Computed values

- ordered Sr0.5Ca0.5F2 (101) surface (space group No. 123): r2SCAN ionisation energy 8.16 eV
- Zn6PtO8 (100) surface (space group No. 12): r2SCAN ionisation energy 6.00 eV
- Cs2Lu2Ti3O10 (100) surface (space group No. 15): r2SCAN+U+rVV10 ionisation energy 2.85 eV
- Cr2O2(TeO3) (space group No. 2), (001) facet: r2SCAN ionisation energy 4.05 eV
- Li2C2 (space group Cmce), (111) surface: r2SCAN ionisation energy 5.61 eV
- Ag2ZnSnS4 (space group Pc), (010) surface: r2SCAN+rVV10 ionisation energy 6.05 eV
- CoAsS (100) surface (space group No. 198), NM calculation: r2SCAN ionisation energy 5.26 eV
- NaAs (100) surface (space group No. 14): r2SCAN+rVV10 ionisation energy 3.27 eV
- ordered In0.2Al0.8N (100) surface (space group No. 4): r2SCAN ionisation energy 5.41 eV
- Sr5O2(AsO4)2 (100) surface (space group No. 90): r2SCAN ionisation energy 4.06 eV
- Tl2CuVSe4 (001) surface (space group No. 70): r2SCAN+rVV10 ionisation energy 5.32 eV
- Ba2La(CO3)3F (100) surface (space group No. 11): r2SCAN ionisation energy 5.89 eV
- La10O10TeSe4 (01-15) surface (space group No. 164): r2SCAN ionisation energy 3.66 eV
- MgH2 (0001) surface (space group No. 164): r2SCAN+rVV10 ionisation energy 6.87 eV
- Rb2HgCd2Te4 (001) surface (space group No. 72): r2SCAN+rVV10 ionisation energy 3.23 eV
- Mg2AuO2Cl (0001) surface (space group No. 166): r2SCAN ionisation energy 6.34 eV
- AlW(PO4)3 (01-12) surface (space group No. 148): r2SCAN ionisation energy 8.10 eV
- InGa3N4 (space group Pmn21), (010) surface: r2SCAN ionisation energy 5.42 eV
- BaW2O6 (111) surface (space group No. 12): r2SCAN+U ionisation energy 4.98 eV
- ThMg2TlP2N (001) surface (space group No. 129): r2SCAN+rVV10 ionisation energy 3.91 eV
- Zn2BeS3 (010) surface (space group No. 9): r2SCAN+rVV10 ionisation energy 6.35 eV
- SrMgCdP2 (111) surface (space group No. 12): PBEsol ionisation energy 3.89 eV
- CuCo2O3(OH) (space group No. 11), (001) facet, NM calculation: r2SCAN+U ionisation energy 4.57 eV
- Li4TaN3 (010) surface (space group No. 73): r2SCAN ionisation energy 2.97 eV
- Si3O3(PO4)2 (space group P-1), (010) surface: r2SCAN+rVV10 ionisation energy 8.60 eV
- La2MgSiO6 (10-14) surface (space group No. 148): r2SCAN ionisation energy 6.21 eV
- Na3Cu(NO3)4 (01-18) surface (space group No. 148): r2SCAN+U+rVV10 ionisation energy 5.25 eV
- GaAlSe3 (space group Cmc21), (010) surface: r2SCAN+rVV10 ionisation energy 6.37 eV
- Cs11NaMg2Ge16 (space group P21), (001) surface: r2SCAN ionisation energy 2.79 eV
- Cu2GeO3 (010) surface (space group No. 9): r2SCAN ionisation energy 5.03 eV
- inverse spinel MgAl2O4 (110) surface (space group No. 91): r2SCAN ionisation energy 6.43 eV
- La2SiO4Te (010) surface (space group No. 57): r2SCAN ionisation energy 5.19 eV